Within DFT (r2SCAN), Y4AlGe4 (C2/m) is found to have an elastic tensor component C11 of 176 GPa, an elastic tensor component C12 of 46.6 GPa, an elastic tensor component C13 of 32.5 GPa, an elastic tensor component C22 of 152 GPa, an elastic tensor component C23 of 61.7 GPa and an elastic tensor component C33 of 146 GPa.